Computed values

With OFR2, we obtain for substitutional gold on the palladium site (Au(Pd)) in La5PdCu2 (Fmmm, #69) (1 out of 4) a N(E) within ~0.4 eV of EF of 1.242 states/eV per atom.
Calculations on AcZn2VN4 (I-42m, #121) with PBEsol yield a second-order elastic constant C13 of 113.1 GPa, a second-order elastic constant C33 of 149.1 GPa, a second-order elastic constant C44 of 54.04 GPa, a νH of 0.341, a polycrystalline longitudinal sound velocity of 5.360 km s⁻¹ and an aggregate shear-wave velocity VS of 2.631 km s⁻¹.
With HSEsol, we obtain for YScGa(100) surface (P4/nmm, #129) (t_film = 8.5 Å) a computed E_gap of 0.00 eV.
With HSE12, we obtain for neutral carbon in an interstitial position (C(i)) in TaPd6Zn (P4/mmm, #123) (32-atom supercell) a N(E) within ~0.4 eV of EF of 0.136 states/eV per atom.
With rVV10, we obtain for a two-dimensional crystal of silicon diselenide (SiSe2) (P-4m2, #115) (3 ML) a direction-averaged hole mass mh (harmonic mean) of 0.531 m0.
With r2SCAN, we obtain for substitutional titanium on the scandium site (Ti(Sc)) in ScCu3Ga2 (P63/mmc, #194) (1 out of 6) a N(E) within ~0.4 eV of EF of 0.357 states/eV per atom.
With PBEsol+DMFT, we obtain for MnFe7 (Cmmm, #65) a max. long-lived d moment (PM state) of 1.648 Bohr magnetons and a max. d-shell μ_inst of 2.452 Bohr magnetons.
Calculations on lithium niobate-type zinc metagermanate with r²SCAN0 yield a computed widest gap in the density of states around EF of 4.919 eV and a computed energy gap between occupied and unoccupied states of 4.919 eV.
With r²SCAN-L, we obtain for Rh3Pt13 (Amm2, #38) a N(E) within ~0.4 eV of EF of 1.605 states/eV per atom.
With r²SCAN+D4, we obtain for a neutral mercury vacancy (V(Hg)) (site 2 of 3) in Cd2Hg3ZnS6 (P3m1, #156) (48-atom simulation cell, with respect to the elemental phases) (remark: doubtful) a defect formation energy of 2.62 eV.
Calculations on BePbSb2 (I-42d) with r2SCAN yield a computed E_gap of 0.00 eV.
Calculations on the (110) surface of MoIr (P4/mmm) (3.9 Å film) with r²SCAN+SOC (remark: doubtful) yield a N(E) within ~0.2 eV of EF of 1.012 states/eV per atom.
Calculations on SrCoZnP(101) surface (P4/nmm, #129) (t_film = 3.5 Å) with HSEsol (remark: doubtful: it includes the strain energy of another functional's geometry) yield a surface energy σ of 0.99 J m⁻².
Calculations on a (110) film of Ta2NbRu2Cu (about 8 Å thick, with Ir for the outermost Ru) with LDA yield a work function Φ of 4.23 eV.
With PBEsol, we obtain for a neutral tin antisite on the magnesium site (Sn(Mg)) in MgGa2SnO6 (R3, #146) (40-atom supercell) a computed widest gap in the density of states around EF of 2.007 eV and a computed energy gap between occupied and unoccupied states of 0.449 eV.
With PBEsol, we obtain for Hf8Ni4As3P (Cm, #8) a computed E_gap of 0.00 eV.